[r2SCAN shifted to the HSE06 gap with spin–orbit coupling] BiBeF5 (space group C2/c): long-wavelength refractive index = 1.57, ε_inf = 2.47, refractive index at a wavelength of 589 nm = 1.60, birefringence Δn at long wavelengths = 0.095, birefringence at 589 nm = 0.114, Abbe value = 28
[DFT-r2SCAN] LaRhCuGaSn (space group P4/nmm, No. 129): reflectivity at 450 nm = 46 %, reflectivity at 550 nm = 47 %, reflectivity at 633 nm = 59 %, reflectivity at 650 nm = 59 %